First-principles data

compound; symmetry; case; theory; remark; electron band mass [m0]; measured
Al4SbPAs2; Pm; -; WC; -; 0.15; -
SrPbHf2Si6O18; P312; -; LDA; -; 1.55; -
In2AlP3; P1; -; PBE+D4; -; 0.11; -
HfSnS4; Imma; -; PBE; -; 0.19; -
Zn6Al3GaO12; Pm; -; LDA; -; 0.27; -
MoSeTe; Cm; -; r²SCAN; doubtful; 0.62; -
InGaAl2O6; R3; -; PBEsol; -; 0.29; -
In2Ga2AlAs5; Cm; -; PBEsol; doubtful: the gap is so narrow that the bands may be inverted; 0.02; -
ZnSnO3; C2/m; -; PBE; -; 0.25; -
Ga3Al2InN6; P31m; -; r2SCAN+rVV10; -; 0.22; -
InGaO2; R3m; atomically thin sheet, N = 2 layers; PBE+D3(BJ); doubtful: the gap is so narrow that the bands may be inverted; 0.42; -
Zr2SnGeO8; I-42m; -; PBEsol; -; 0.43; -
Cs2PbSnICl5; Pmmm; -; PBEsol; -; 0.25; -
MgZnCd2F8; Immm; -; GLLB-SC; -; 0.56; -
InAlMgO4; R3m; -; LAK; -; 0.34; -
SnHf2TiO8; P3m1; -; PBEsol; -; 1.25; -
rock-salt BaO; -; -; PBE; -; 0.51; BaO (phase not stated): electron mass 0.86 m_e (500 to 700 K, polaron, Hall mobility)
SnBiSbTe4; R3m; -; LAK; -; 0.11; -
YScIn2N4; Pmm2; -; r²SCAN; -; 0.24; -
Li4CuAg3S4; I-42m; -; r²SCAN; -; 0.11; -
BiSb3Se2Te4; Cm; sheet, 2 layers; RPBE+D3; -; 0.09; -
KNaBiNbO6; F-43m; -; r²SCAN; -; 0.26; -
In2AlGaP3As; Amm2; -; r²SCAN; -; 0.12; -
BiAsSe2Te; R3m; atomically thin sheet, N = 2 layers; PBE+D3(BJ); -; 0.09; -
BiSb5Se2Te7; Cm; atomically thin sheet, N = 2 layers; r2SCAN+rVV10; -; 0.12; -
InGaSeTe; P3m1; atomically thin sheet, thickness 1 layer; PBE+D3(BJ); -; 0.15; -
Ge5S2Te3; Cm; -; PBE; -; 0.17; -
SiGeAs2O; P2_1; -; mBJ; -; 0.37; -
Al2TeSe; R3m; atomically thin sheet, N = 3 layers; r2SCAN+rVV10; doubtful; 0.46; -
In2SeS; P3m1; atomically thin sheet, N = 4 layers; GLLB-SC; -; 0.20; -
InGaSe2; P6_3mc; -; LDA; -; 0.07; -
GeWO5; Pmma; -; PBEsol; doubtful: the gap is so narrow that the bands may be inverted; 0.24; -